First-principles data

Crystal  System  Functional  Remark  F 1s binding energy (referenced to the vacuum level of the adsorbate-free surface, calibrated to one measured line) [eV]
amorphous HfO2 with 6.7 F per nm²  surface F atom (bonded to Hf, and to Al of the adsorbate; 2.2 Å below the adsorbate-free surface's top heavy atom) beside intact adsorbed AlCl3, coverage 0.84 per nm²  r2SCAN ΔSCF on r2SCAN+rVV10 geometries  its lab check passed, but had no case like this; one small patch, and a learned potential made the glass; the surface is metastable, as it has a lower form  692.47